AlPS4 (space group P222); PBEsol+D3 (remark: doubtful: it includes the strain energy of another functional's geometry); formation enthalpy -0.63 eV atom⁻¹
MgScPt (space group Cmcm); HSE06 hybrid DFT (remark: doubtful: it includes the strain energy of another functional's geometry); formation enthalpy -1.00 eV atom⁻¹
Nb2NiSi2 (space group Immm); MACE-MPA-0 (machine-learned potential); formation enthalpy -0.71 eV atom⁻¹
Si1 Ti1 Zr1 (space group I4/mmm); RPA@r2SCAN; formation enthalpy -0.76 eV atom⁻¹
Cu3 K1 S2 (space group P3̄m1); DFT-LDA (remark: doubtful: it relaxed to a cell whose proportions differ from the given one's by over 8%); formation enthalpy -0.46 eV atom⁻¹
PbSi3Ge4 (space group R3m); HSE06 hybrid DFT; formation enthalpy 0.16 eV atom⁻¹
CaMgIn (space group P4/nmm); DFT (PBEsol); formation enthalpy -0.35 eV atom⁻¹
ordered Ag₂Si₀.₅Ge₀.₅Te₃ (space group Cm); vdW-DF3-opt2 (remark: doubtful: it includes the strain energy of another functional's geometry); formation enthalpy 0.01 eV atom⁻¹
Ba2 Ga3 Sr1 (space group P1̄); r2SCAN+SOC; formation enthalpy -0.48 eV atom⁻¹
S3 Se7 Sn1 W4 (space group P3m1); r2SCAN meta-GGA (remark: doubtful: it includes the strain energy of another functional's geometry); formation enthalpy -0.34 eV atom⁻¹
Al1 Pb1 Re1 (space group P4/nmm); DFT (PBEsol); formation enthalpy 0.26 eV atom⁻¹
Ag2 Ca2 F2 Se1 Te1 (space group P4mm); vdW-DF3-opt2; formation enthalpy -2.03 eV atom⁻¹
NaLiMgCl4 (space group P2/m); r2SCAN meta-GGA; formation enthalpy -2.12 eV atom⁻¹
Si1 Ti1 Y1 (space group P4/nmm); BEEF-vdW; formation enthalpy -0.66 eV atom⁻¹
La1 O6 Pb1 Sb1 (space group P312); DFT (PBEsol); formation enthalpy -1.95 eV atom⁻¹
Bi1 Cu4 Pd1 (space group F4̄3m); WC; formation enthalpy 0.01 eV atom⁻¹
Pd3Cd (space group Pmm2); PET-OMAD-S (machine-learned potential); formation enthalpy -0.24 eV atom⁻¹
Al2 In3 N4 Sb1 (space group R3m); r2SCAN+SOC (remark: doubtful: it includes the strain energy of another functional's geometry); formation enthalpy -0.43 eV atom⁻¹
CaLaZnTaO6 (space group Cm); r2SCAN meta-GGA; formation enthalpy -3.08 eV atom⁻¹
Bi6 O12 W1 (space group R3̄); r2SCAN meta-GGA; formation enthalpy -1.54 eV atom⁻¹
Mg3 Pt2 Sc3 (space group P6̄2m); DFT (PBEsol); formation enthalpy -0.67 eV atom⁻¹
InAl3AsSb3 (space group Cm); DFT (PBEsol); formation enthalpy -0.14 eV atom⁻¹
Ru1 Sn3 Sr1 (space group I4mm); PET-OMat-S (machine-learned potential); formation enthalpy -0.35 eV atom⁻¹
Mg1 Pd2 Zr1 (space group Fm3̄m); HSE06 hybrid DFT; formation enthalpy -0.81 eV atom⁻¹